* Cu5Te2Br (P212121): a learned potential, Reuss's bound at 300 K, on a structure that the potential relaxed and DFT didn't MLIP-predicted bulk modulus (Reuss average) at 300 K 55.7 GPa
* Pb₂Cs₂O₃ (I2₁3): r²SCAN density 6.37 g/cc, decomposition energy (negative if stable) -52 meV atom⁻¹, atomisation energy per atom 3.61 eV per atom
* SrS₂ (P4/mbm): r²SCAN, fully quasi-harmonic mean linear thermal expansion coefficient at 300 K within the full quasi-harmonic approximation (r2SCAN) 16.4 ×10⁻⁶ K⁻¹
* OsWV₂ (Fm-3m): r²SCAN net magnetization 0.00 μB/atom
* ordered Mg₂.₅Zn₁.₅Ta₂O₉ (P3): r²SCAN+rVV10 volume per atom 10.7 Å3/atom
* AgNa₃S₂ (Ibam): r²SCAN+rVV10 electron DOS mass 0.42 m₀, electron effective mass in the lightest direction 0.37 m₀, electron effective mass in the heaviest direction 0.48 m₀, vertical energy gap from the conduction band edge to the next band up 0.67 eV, DOS effective mass md* for holes 2.71 m₀, mh* along the lightest direction 1.40 m₀
* UN (R-3m): LDA 1/α at 30.4 nm (TDDFT) 16.7 nm, 1/α at 58.4 nm (TDDFT) 9.3 nm, TD-DFT reflectivity R at λ = 30.4 nm 2.84 %, TD-DFT reflectivity R at λ = 58.4 nm 6.3 %
* LaTl₂LiCl₆ (Fm-3m): HSE06 calculated bandgap energy 5.15 eV
* Sc₂MgO₄ (Fd-3m): r²SCAN (remark: without LO-TO splitting) top zone-centre optical mode 628 cm^-1
* V₂O₅ (Imm2): r²SCAN formation energy -2.47 eV per atom; vs measured: V2O5 (Pmmn): formation enthalpy -1551.3 kJ/mol, or -2.2969 eV/atom (298 K)
* Sc2Sn7 (I-4m2): r²SCAN solar absorptance αs (flat surface) 25 %, localized surface plasmon resonance quality factor −ε1/ε2 at 633 nm 0.76, optical reflectivity at a wavelength of 633 nm 73 %, luminous transmittance in daylight (10 nm film) 19 %, reflectance contrast between polarisations at 633 nm 2 points, ratio of the second-largest to the largest principal plasma energy 1
* MnLiAs (P4/nmm): r²SCAN largest principal effective mass of holes 8.29 m₀, separation ΔE between the top valence band and the next lower band at the hole band edge 0.00 eV, minimum interband spacing to the next-higher band over near-edge electron states 0.00 eV, smallest energy separation to the next band among states near the valence band maximum 0.00 eV
* Na₂KBN₂ (I4/mmm): HSE06 calculated direct gap Eg^dir 3.46 eV, density 2.25 g/cc, decomposition energy (negative if stable) -16 meV atom⁻¹
* CuScLi₂Sb₂ (P3m1): r²SCAN density 5.40 g/cc, decomposition energy (negative if stable) 18 meV atom⁻¹, atomisation energy per atom 3.38 eV per atom, Fermi-level density of states 0.08 per eV per atom
* HgRuNaAs (P4/nmm): PBEsol net magnetization 0.00 μB/atom
* TiPtBa₂O₆ (Fm-3m): r²SCAN, of the electrons alone, at long wavelengths n 2.644, birefringence δ 0.000
* InHgTi₄C₂ (P-6m2): PBEsol e-ph-limited resistivity at 300 K, minimised over current direction 10.79 micro-ohm cm, resistivity anisotropy ρ_max/ρ_min 6.76, phonon contribution to the electrical resistivity at 77 K (Ziman formula) 1.76 micro-ohm cm, phonon-limited (1/ρ)(dρ/dT) at T = 300 K 0.41 % per K, electron mean free time in the Drude model at 300 K 21.2 fs, plasma frequency (PBEsol) 3.91 eV
* AuRb₂P (Cmcm): r²SCAN+rVV10 net magnetization 0.00 μB/atom
* AlBa₄Si₃ (Cm): r²SCAN volume per atom 33.3 Å3/atom
* Li3PdAl (R-3m): r²SCAN net magnetization 0.00 μB/atom
* ScMgP8 (P-1): PBEsol density 2.76 g/cc, Fermi-level density of states 0.20 per eV per atom
* TlMgSb (P4/nmm): r²SCAN+rVV10 static dielectric constant κ 30.9
* Na₂KBP₂ (C2/m): r²SCAN+rVV10 pressure dependence of the mean index of refraction d⟨n⟩/dP 14.60 10⁻³ per GPa, largest longitudinal-mode acousto-optic figure of merit 17.73 10⁻¹⁵ s³/kg
* WHgO₄ (P2/c): r²SCAN+rVV10 formation energy -1.73 eV per atom; vs measured: WHgO4 (C2/c): formation enthalpy -937 kJ/mol, or -1.62 eV/atom (298 K)